Simulation summary

| Formula | Space group | Case | Functional | Surface energy [J/m²] |
|---|---|---|---|---|
| Li3MgZn | R3m | (01-18) surface | DFT-r2SCAN | 0.69 |